Computed values

With r²SCAN ΔSCF on r²SCAN+rVV10 geometries, we obtain for a surface Y atom (bonded to 5 O, and to O of the adsorbate; 1.5 Å below the adsorbate-free surface's top heavy atom; one of 3 alike) beside the adsorbed product of the step OH* + MeSO3H → O3SMe* + H2O on hydroxylated cubic bixbyite Y$_{2}$O$_{3}$(111) (3.1 bridging OH/nm²) (adsorbed at an areal density of 0.52/nm²) (remark: its lab check passed, but had no case like this; its calibration, in a metal, may not carry over; the product may have lower forms; less sure for a transition metal in a compound) an Y 3d5/2 core-level binding energy (CLBE, from the surface's pre-adsorption vacuum level, aligned to one measured peak) of 160.14 eV.